Computed values

Calculations on the (11-20) NiAs-type CrTe surface (8.1 Å film) with r²SCAN yield a work function of 4.4 eV.
Calculations on a neutral Ge vacancy (site 2 of 2) in SiGe (P63mc) (32-atom cell, Si-rich) with PET-MAD-S 1.6 (machine-learned potential) yield a defect formation energy of 3.1 eV.
Calculations on the point defect Sb_Sn in zincblende GeSn (1 in 16) with PBE+D3(BJ) (remark: doubtful) yield a density of states within about 0.4 eV of the Fermi level of 0.135 states/eV per atom.
Calculations on the (11-20) As3Ga2In2Sb surface (R3m, #160) (4.2 Å film) with r²SCAN yield an electron affinity of 3.6 eV.
Calculations on the (11-20) GeSi2Sn surface (P3m1, #156) (4.0 Å film, hydrogen-capped) with LDA yield an electron affinity of 3.1 eV.
With GGA-PBEsol, we obtain for Cd3SeTe2 (Imm2) a volume of 32 Å³ per atom.
Calculations on the (1 1 1) Mg3Pd surface (Pm-3m, #221) (7.2 Å film) with GGA-PBEsol yield a calculated band gap of 0.0 eV.
Calculations on the (0001) alpha-quartz GeO2 surface (P3121, #152) (7.5 Å film) with HSE06@PBE yield a calculated smallest direct gap of 4.849 eV. Experiment gives bulk GeO2 (hexagonal, quartz type, P3121) a band gap of 6.6 eV.
Calculations on the (0001) D019 Co3W surface (8.2 Å film) with GGA-PBE yield a density of states within about 0.2 eV of the Fermi level of 0.942 states/eV per atom, a spin polarisation near the Fermi level of -48.81 % and a largest spin moment on one atom of 0.675 μB.
With GGA-PBE, we obtain for Ga2B2Sb3P (Fmm2) a density of states within about 0.4 eV of the Fermi level of 0.079 states/eV per atom and an energy of mixing from GaBP2 and GaBSb2 in the P-4m2 structure of 32.77 meV/atom.
Calculations on the (1 0 0) GaLaO4Sr surface (I4mm, #107) (7.7 Å film) with GGA-PBEsol yield an ionization potential of 4.6 eV.
With WC, we obtain for the (1 0 0) Ge2NiPt surface (Pmn21, #31) (5.4 Å film) a work function of 4.5 eV.